At the r2SCAN+rVV10 level, EtOH adsorbed on Ru(0001), with a quarter layer of O in hcp hollows (2×2) (coverage 0.99 per nm², intact) shows a shortest bond length between an O atom of the adsorbate and an Ru atom of the surface of 2.21 Å, a shortest O-H···O hydrogen bond length, from the adsorbate's H to the acceptor of 2.20 Å, a largest change in C–O bond distance upon adsorption of 0.027 Å and a largest change in O–H bond distance upon adsorption of 0.010 Å.